Simulation summary

compound  case  method  remark  transition level above valence band of amorphous La2O3 (+1/0) [eV]  transition level above valence band of amorphous La2O3 (0/-1) [eV]
interstitial H atom in the vicinity of the a-La₂O₃/a-SiO₂ interface  within amorphous SiO₂, 3.5 Å off interface 2, attached to 1 O in charge state q = +1, to 1 Si in charge state q = -1  TASK  one site in one model; a metastable level in HSE06; not converged with the cell's size; its depth differs with its charge; the same calculation in HSE06 missed its lab check  4.67  0.63